Calculated properties

A palladium substitutional on nickel (PdNi) in TiNiSi$_2$ (P4/mmm, #123) (1 in 8) was studied in DFT (PBE), where its density of states within about 0.4 eV of the Fermi level equals 0.523 states/eV per atom.
ScZnInO$_4$ (R3m, #160) was studied in DFT (PBEsol), where its lowest optical phonon at the zone centre (negative if imaginary) equals 79.99 cm⁻¹.
MgCd$_2$HgSe$_4$ (Cm, #8) was studied in HSE06@PBE, where its calculated smallest direct gap equals 1.443 eV.
LiTiO2 (I41/amd) was studied in RPBE, where its density of states within about 0.4 eV of the Fermi level equals 0.321 states/eV per atom.
Within PBE+D3, NaLaO$_2$(110) (I4$_1$/amd, #141) (5.1 Å film) is found to have an electron affinity of 1.92 eV.
A free-standing 2D crystal of PtSe$_2$ was studied in DFT (PBE), where its highest zone-centre vibration of the computed cell equals 225.8 cm⁻¹.
Within DFT-LDA, ZnGeN$_2$(010) (P2$_1$/c, #14) (15.9 Å film) (remark: doubtful: it includes the strain energy of another functional's geometry) is found to have a surface energy of 1.55 J/m2.
TiIrO$_4$(010) (Cmmm, #65) (9.7 Å film) was studied in DFT (PBE), where its work function equals 5.90 eV.
Within DFT-LDA, Ti$_2$SiGe(11$\bar{2}$0) (P$\bar{6}$m2, #187) (3.5 Å film) (remark: doubtful) is found to have a density of states within about 0.2 eV of the Fermi level of 0.459 states/eV per atom.
ferroelectric LiNbO3 (R3c) was studied in DFT (r2SCAN), where its bulk modulus equals 117 GPa. Measurements on it find a bulk modulus of 112 GPa.
Within DFT-LDA, a sheet of NbW3Te2S2Se4 is found to have a density of states within about 0.4 eV of the Fermi level of 0.491 states/eV per atom.
A neutral lead-site vacancy (VPb) in Hf$_2$Zr$_3$Pb (P$\bar{6}$m2, #187) (24-atom cell) was studied in DFT (PBEsol), where its mean outward shift of the defect site's first shell of neighbours equals -0.010 Å and its largest shift of a host atom equals 0.464 Å.
Within DFT (PBE), the (001) surface of Ni3Sn2Sb2 (C2/m) (15.6 Å film) is found to have a mean distance to the nearest neighbour of 2.594 Å, a distance between the film's outermost nuclei of 13.69 Å and a shortest distance between two atoms of 2.475 Å.
Within r2SCAN+rVV10, an iron substitutional on zinc (FeZn) in hexagonal ZnIn$_2$S$_4$ (P6$_3$mc, #186) (1 in 6) (remark: doubtful: the moment doesn't fit the electron count, so bands are partly filled on this k-mesh) is found to have a net spin moment of the cell of 4.13 μB and a largest spin moment on one atom of 3.456 μB.
Within DFT (PBEsol), neutral antisite lithium on the indium sublattice (LiIn) in LiIn (Pm$\bar{3}$m, #221) (32-atom cell) is found to have a density of states within about 0.4 eV of the Fermi level of 0.312 states/eV per atom.
Within DFT (PBEsol), the (110) surface of rock-salt CaSe (Fm-3m) (6.3 Å film) is found to have a surface energy of 0.94 J/m2.